Simulation summary

Calculations on the reaction SiH4(g) → SiH3* + H* (dissociative adsorption; SiH3 goes to the As atom and H to the Ga atom) at two bonded surface atoms (bare Ga and bare As) on clean GaAs(111)A-(2×2) surface (1.66 nm² slab cell) with r2SCAN+rVV10 yield a d(Si–As) at the TS (bond formed) of 2.37 Å, a d(H–Ga) at the TS (bond formed) of 1.62 Å, a d(Si–H) at the TS (bond cleaved) of 2.17 Å and a lower bound on the imaginary mode frequency at the first-order saddle point of 87 cm⁻¹.